rev-vdW-DF2 run on Ru(cymene)(chd) adsorbed on Ru(10-11), chd: 1,3-cyclohexadiene, cymene: p-cymene finished: shortest C–Ru bond length between adsorbate and surface = 2.20 Å, shortest H–Ru bond length between adsorbate and surface = 1.99 Å, longest Ru–C bond in the adsorbed species = 2.35 Å, maximum C-C bond length within the adsorbate = 1.54 Å, adsorbate C–H bond length = 1.15 Å
r²SCAN+rVV10 run on aniline adsorbed on bare RuAl(110), coverage 1.00 per nm², intact finished: shortest bond from adsorbate C to surface Ru = 2.19 Å, shortest bond from adsorbate N to surface Ru = 2.25 Å, maximum change in C–C bond length upon adsorption = 0.075 Å, largest Δd(C-N) on adsorption = 0.035 Å, largest Δd(C-H) on adsorption = 0.016 Å